[r2SCAN meta-GGA] ZB GaAs, vacancy–H defect pair (Va_As–H_i), net spin 0 μB at charge +2 and 1 μB at charge +1, in a metastable form at charge +1 (remark: one charge is never the lowest (negative U)): mass-weighted lattice relaxation ΔQ between the +2 and +1 charge states = 5.48 amu^½ Å, ΔR_max between charge states +2 and +1 = 0.58 Å
[HISS] sapphire (Al2O3), Ge–vacancy defect pair (Ge_Al–Va_O), net spin 0 μB at charge -1 and 1 μB at charge -2: mass-weighted lattice relaxation ΔQ between the -1 and -2 charge states = 7.16 amu^½ Å, ΔR_max between charge states -1 and -2 = 0.76 Å
[DD-r²SCAN] C in Fd-3m, Si–vacancy defect pair (Si_C–Va_C), net spin 2 μB at charge 0 and 1 μB at charge -1: mass-weighted lattice relaxation ΔQ between the 0 and -1 charge states = 0.78 amu^½ Å, ΔR_max between charge states 0 and -1 = 0.13 Å
[r2SCAN meta-GGA] bixbyite In2O3, In-site Co, on the In site with 6 O neighbours at a mean 2.18 Å, net spin 3 μB at charge +1 and 4 μB at charge 0, in a metastable form at charge +1 (remark: the spin is unsure; a lower electronic state was found): mass-weighted lattice relaxation ΔQ between the +1 and 0 charge states = 2.65 amu^½ Å, ΔR_max between charge states +1 and 0 = 0.28 Å
[DD-r²SCAN] baddeleyite-type HfO2, C–Sn defect pair (C_O–Sn_Hf), on the O site with 4 Hf neighbours at a mean 2.20 Å, net spin 2 μB at charge 0 and 1 μB at charge -1, in a metastable form at charge 0 (remark: one charge is never the lowest (negative U)): mass-weighted lattice relaxation ΔQ between the 0 and -1 charge states = 2.63 amu^½ Å, ΔR_max between charge states 0 and -1 = 0.11 Å
[HSE06 hybrid DFT] an O vacancy near the interface of HfO2/SiO2 on Si(110), 0.2 Å into the amorphous SiO2 from interface 1, the upper (110) face of Si against SiO2, at a site bonded to 2 Si (remark: one site in one model; one charge is only metastable; not converged with the cell's size; this method missed its lab check; includes rebonding): 1D configuration coordinate offset ΔQ, charge states 0/-2 = 20.0 amu^½ Å
[HSE06 hybrid DFT] beta-Si3N4 in P63/m, Al–vacancy defect pair (Al_Si–Va_N), on the N site with 3 Si neighbours at a mean 1.73 Å, net spin 1 μB at charge +1 and 0 μB at charge 0 (remark: one charge is never the lowest (negative U)): mass-weighted lattice relaxation ΔQ between the +1 and 0 charge states = 2.91 amu^½ Å, ΔR_max between charge states +1 and 0 = 0.29 Å
[r2SCAN meta-GGA] wurtzite AlN in P63mc, Al-site Co, net spin 3 μB at charge -1 and 2 μB at charge -2: mass-weighted lattice relaxation ΔQ between the -1 and -2 charge states = 1.30 amu^½ Å, ΔR_max between charge states -1 and -2 = 0.13 Å
[DD-r²SCAN] MgO in Fm-3m, vacant Mg site, net spin 3 μB at charge +1 and 2 μB at charge 0: mass-weighted lattice relaxation ΔQ between the +1 and 0 charge states = 1.61 amu^½ Å, ΔR_max between charge states +1 and 0 = 0.15 Å
[HSE06 hybrid DFT] β-Ga2O3 in C2/m, C–H defect pair (C_O–H_i), on the O site with 3 Ga neighbours at a mean 1.91 Å, net spin 0 μB at charge +1 and 1 μB at charge 0, in a metastable form at charge +1 (remark: one charge is never the lowest (negative U)): mass-weighted lattice relaxation ΔQ between the +1 and 0 charge states = 6.42 amu^½ Å, ΔR_max between charge states +1 and 0 = 0.83 Å
[HSE06 hybrid DFT] an O vacancy near the interface of GeO2 on Ge(111), 3.0 Å into the amorphous GeO2 from interface 1, at a site bonded to 2 Ge (remark: one site in one model; one charge is only metastable; this method missed its lab check; includes rebonding): 1D configuration coordinate offset ΔQ, charge states +1/0 = 20.6 amu^½ Å
[HSE06 hybrid DFT] monoclinic ZrO2, interstitial Zr, net spin 0 μB at charge +2 and 1 μB at charge +1: mass-weighted lattice relaxation ΔQ between the +2 and +1 charge states = 1.82 amu^½ Å, ΔR_max between charge states +2 and +1 = 0.11 Å
[HSE06 hybrid DFT] H_i near the interfaces of ZrO2 with a SiO2 interlayer on Si(001), 0.3 Å into the amorphous SiO2 from interface 4, the lower (001) face of Si against SiO2, bonded to 1 O at charge +1, bonded to 1 Si at charge -1 (remark: one site in one model; its depth differs with its charge; this method missed its lab check; includes rebonding): 1D configuration coordinate offset ΔQ, charge states +1/-1 = 10.6 amu^½ Å
[r2SCAN meta-GGA] zinc-blende ZnSe in F-43m, Zn-site Sn, net spin 0 μB at charge +2 and 1 μB at charge +1: mass-weighted lattice relaxation ΔQ between the +2 and +1 charge states = 2.96 amu^½ Å, ΔR_max between charge states +2 and +1 = 0.14 Å
[HSE06 hybrid DFT] zinc-blende BN, N-on-B antisite defect, net spin 1 μB at charge -1 and 0 μB at charge -2, in a metastable form at charge -2: mass-weighted lattice relaxation ΔQ between the -1 and -2 charge states = 0.84 amu^½ Å, ΔR_max between charge states -1 and -2 = 0.13 Å
[HSE06 hybrid DFT] O_i point defect near the interface of a-Al2O3 on a-InGaZn4O7, 0.1 Å into the amorphous Al2O3 from interface 1, bonded to 2 O at charge +2, bonded to 2 Al + 3 Zn at charge -2 (remark: one site in one model; a metastable level; the glass itself may hold the carrier; its depth differs with its charge; this method missed its lab check; includes rebonding): 1D configuration coordinate offset ΔQ, charge states +2/+1 = 18.0 amu^½ Å
[HSE06 hybrid DFT] rutile TiO2, Ti-site Pd, net spin 1 μB at charge +1 and 0 μB at charge 0 (remark: the same atoms are lower as another defect; depends on the cell's size): mass-weighted lattice relaxation ΔQ between the +1 and 0 charge states = 2.97 amu^½ Å, ΔR_max between charge states +1 and 0 = 0.21 Å
[HSE06 hybrid DFT] aluminum substituting for hafnium near the interface of amorphous HfO2 on amorphous Al2O3, 2.2 Å into the amorphous HfO2 from interface 2, at a site bonded to 6 O (remark: one site in one model; involves a charge at which the stack's own anions bond to each other; not converged with the cell's size; this method missed its lab check; includes rebonding): 1D configuration coordinate offset ΔQ, charge states +1/-1 = 11.1 amu^½ Å
[HSE06 hybrid DFT] hexagonal La2O3, La-site Sn, net spin 0 μB at charge -1 and 1 μB at charge -2, in a metastable form at charge -1 (remark: one charge is never the lowest (negative U)): mass-weighted lattice relaxation ΔQ between the -1 and -2 charge states = 9.47 amu^½ Å, ΔR_max between charge states -1 and -2 = 0.61 Å
[DD-r²SCAN] zinc-blende ZnS in F-43m, S-site N, net spin 1 μB at charge 0 and 0 μB at charge -1: mass-weighted lattice relaxation ΔQ between the 0 and -1 charge states = 6.93 amu^½ Å, ΔR_max between charge states 0 and -1 = 0.76 Å
[DD-r²SCAN] 4H-SiC in P63mc, As–H defect pair (As_Si–H_i), on the quasi-cubic site of Si, net spin 1 μB at charge +1 and 0 μB at charge 0, in a metastable form at charge +1 (remark: one charge is never the lowest (negative U)): mass-weighted lattice relaxation ΔQ between the +1 and 0 charge states = 1.02 amu^½ Å, ΔR_max between charge states +1 and 0 = 0.17 Å
[HSE06 hybrid DFT] diamond-cubic Ge, substitutional Pd atom, net spin 0 μB at charge 0 and 1 μB at charge -1 (remark: the spin is unsure): mass-weighted lattice relaxation ΔQ between the 0 and -1 charge states = 5.90 amu^½ Å, ΔR_max between charge states 0 and -1 = 0.22 Å
[HSE06 hybrid DFT] zinc-blende SiGe in F-43m, Zn on Si's site, an ordered alloy, net spin 1 μB at charge -1 and 0 μB at charge -2: mass-weighted lattice relaxation ΔQ between the -1 and -2 charge states = 1.65 amu^½ Å, ΔR_max between charge states -1 and -2 = 0.08 Å
[HSE06+D3(BJ)] single O vacancy near where noncrystalline Al2O3 meets the (001) face of SnO, 1.5 Å into the amorphous Al2O3 from interface 2, at a site bonded to 3 Al (remark: one site in one model; one charge is only metastable; a lower structure may be missing; this method missed its lab check; includes rebonding): 1D configuration coordinate offset ΔQ, charge states +2/0 = 8.1 amu^½ Å
[DD-r²SCAN] rutile SnO2 in P42/mnm, In on Sn's site, net spin 1 μB at charge 0 and 0 μB at charge -1: mass-weighted lattice relaxation ΔQ between the 0 and -1 charge states = 3.35 amu^½ Å, ΔR_max between charge states 0 and -1 = 0.17 Å
[r2SCAN meta-GGA] diamond cubic Si in Fd-3m, Se–Sn defect pair (Se_Si–Sn_Si), net spin 0 μB at charge +2 and 1 μB at charge +1: mass-weighted lattice relaxation ΔQ between the +2 and +1 charge states = 0.73 amu^½ Å, ΔR_max between charge states +2 and +1 = 0.04 Å
[HSE06+D3(BJ)] O-Hf3 dangling bond near the amorphous-HfO2/monolayer-WS2 heterointerface, 1.5 Å into the amorphous HfO2 from interface 2 (remark: one site in one model; the defect moves or rebonds away from this site; this method missed its lab check; includes rebonding): 1D configuration coordinate offset ΔQ, charge states +1/-1 = 8.4 amu^½ Å
[DD-r²SCAN] C-type Y2O3, Y-site Sc, on the Y site with 6 O neighbours at a mean 2.28 Å, net spin 0 μB at charge 0 and 1 μB at charge -1: mass-weighted lattice relaxation ΔQ between the 0 and -1 charge states = 2.85 amu^½ Å, ΔR_max between charge states 0 and -1 = 0.14 Å
[r2SCAN meta-GGA] wurtzite GaN in P63mc, Sc on Ga's site next to interstitial N, net spin 1 μB at charge +2 and 2 μB at charge +1 (remark: one charge would lose its carrier to a band): mass-weighted lattice relaxation ΔQ between the +2 and +1 charge states = 3.32 amu^½ Å, ΔR_max between charge states +2 and +1 = 0.49 Å
[HSE06 hybrid DFT] N vacancy near the interface of SiO2 on Si3N4 (model 2), 0.4 Å into the amorphous SiO2 from interface 2, at a site bonded to 3 Si (remark: one site in one model; includes a wider rearrangement of the stack; the defect moves or rebonds away from this site; this method missed its lab check; includes rebonding): 1D configuration coordinate offset ΔQ, charge states +1/-1 = 15.6 amu^½ Å
[r2SCAN meta-GGA] zircon-type ZrSiO4, O-site N, net spin 0 μB at charge +5 and 1 μB at charge +4, in a metastable form at charge +4 (remark: it has rearranged away from the named sites; the same atoms are lower as another defect; an unsure charge correction): mass-weighted lattice relaxation ΔQ between the +5 and +4 charge states = 9.74 amu^½ Å, ΔR_max between charge states +5 and +4 = 1.32 Å
[r2SCAN meta-GGA] HfZrO4 in Pc, Hf-site Au, net spin 0 μB at charge -3 and 1 μB at charge -4 (remark: it has rearranged away from the named sites; one charge is never the lowest (negative U)): mass-weighted lattice relaxation ΔQ between the -3 and -4 charge states = 8.72 amu^½ Å, ΔR_max between charge states -3 and -4 = 0.56 Å